Simulation summary

SnK₄O₄ (P-1), Cl at the O position, site 2i at 0.13 0.66 0.58 / r²SCAN with HSE06 band edges / ZPL position for hole capture by a center of charge 0: 3.00 eV / reorganization energy for hole capture by the q = 0 defect: 1.71 eV / average phonon energy for hole capture in charge state 0: 34 meV / Huang–Rhys factor (lower bound) for hole capture in the 0 charge state: 50.4 / classical hole capture barrier (q = 0): 0.25 eV / emission peak energy for radiative hole capture in charge state 0: 1.29 eV
Rb2Se2 (P-62m), I on Se's site, site 4h at 1/3 2/3 0.2 / r²SCAN+rVV10 with HSE06 band edges (remark: further charges may be stable) / (0/-) acceptor level above the valence band: 1.07 eV / (0/-) acceptor level below the conduction band: 0.80 eV